TiCl4 adsorbed on bare Ag(111), coverage 0.87 per nm², intact by r²SCAN+rVV10 -> minimum Cl-Ag distance between adsorbate Cl and surface Ag 2.74 Å, largest-magnitude change in Ti-Cl bond length on adsorption (signed) 0.096 Å